Computed values

With DFT-r2SCAN, we obtain for the N_O defect in melt-quenched amorphous InGaZnO4 (quench rate: 270 K/ps) (charge +1, as N bonded to an O, with O bonded to Zn at 2.05 Å, Zn at 2.18 Å, Zn at 2.27 Å, and N bonded to Ga at 1.91 Å, In at 2.21 Å, In at 2.44 Å) (remark: a learned potential made the glass) an O-N bond length of 1.517 Å, a highest harmonic LVM wavenumber of the defect in a rigid host of 757 1/cm, a Bader charge on that O atom of -0.88 e and a Bader charge on that N atom of -0.84 e.

With DFT-r2SCAN, we obtain for the nitrogen-on-oxygen substitutional defect in amorphous indium-gallium-zinc oxide (In:Ga:Zn molar ratio of 2:3:1) (charge +1, as N bonded to an O, with O bonded to In at 2.12 Å, In at 2.13 Å, and N bonded to Ga at 1.86 Å, In at 2.15 Å) (remark: a learned potential made the glass) an O-N bond length of 1.509 Å, a highest harmonic LVM wavenumber of the defect in a rigid host of 798 1/cm, a Bader charge on that O atom of -0.91 e and a Bader charge on that N atom of -0.85 e.